Computed values

Crystal & System & Functional & Remark & Result \\
\hline
interstitial O in amorphous InGaZnO4 & at a site where it rests at charge 0 as a peroxide ion, with O bonded to In at 2.22 Å, and O bonded to Ga at 1.92 Å, Ga at 2.08 Å, In at 2.39 Å, Fermi level at the conduction band minimum, against ½O2 & HSE06 (relaxed in HSE06) & a learned potential made the glass; not checked against measurements, and a related check on crystals missed; one site in one model & energy required to form the defect in charge state 0 1.34 eV \\
RhO(CH$_2$CHCHCH$_2$)/Rh(211) & - & r²SCAN+rVV10//rev-vdW-DF2 & the same calculation in rev-vdW-DF2 missed its lab check; the slab's lower magnetic state isn't used & E$_f$ (vs. Rh(s), CH$_4$(g), H$_2$O(g), H$_2$(g)) 2.82 eV \\
Ru(CH$_3$NC(CH$_3$)NCH$_2$)(ads) on Ru(10$\bar{1}$1) & - & RPBE//rev-vdW-DF2 & the same calculation in rev-vdW-DF2 missed its lab check & E$_f$ (vs. Ru(s), CH$_4$(g), NH$_3$(g), H$_2$(g)) 5.58 eV \\
cyclo[CCCHCHCHCH] adsorbed on Mo/N-terminated β-Mo2N(001) & - & rev-vdW-DF2 & this method missed its lab check & ΔE$_{form}$ (ref. CH$_4$(g) and H$_2$(g)) 5.13 eV \\